Simulation summary

OH-terminated α-cristobalite SiO<sub>2</sub>(101) with 4.9 OH nm⁻² as single silanols, reaction O-WF5* + H2Se → O-WF4(SeH)* + HF (co-reactant's ligand exchange; following O-H* + WF6 → O-WF5* + HF; the grafted W is bonded to one O of the surface), simulation cell of area 1.63 nm²
functional: HSE06-D3(BJ)//r2SCAN+rVV10
remark: r2SCAN+rVV10 missed its lab check on barriers; a higher saddle may lie on the way
forward barrier from the adsorbed state: 1.01 eV
E<sub>TS</sub> relative to the separated reactants: 0.55 eV
activation barrier for the reverse reaction, starting from the adsorbed products: 0.53 eV
overall activation energy (maximum energy increase from any state to any later state, including desorption): 1.01 eV

Ge(110), with one H on each top Ge atom, etch step (*Ge)(*GeH)2Ge(NH2) + HCl(g) → (*Ge)(*GeH)GeCl(NH2) + *GeH2 (HCl breaking the Ge-Ge chain bond), 1.36 nm² cell
functional: HSE06-D3(BJ)//r2SCAN+rVV10 with a ωB97M-V cluster correction
remark: r2SCAN+rVV10 missed its lab check on barriers; a higher saddle may lie on the way; a proton is already shared or passed in the adsorbed state
forward barrier from the adsorbed state: 2.09 eV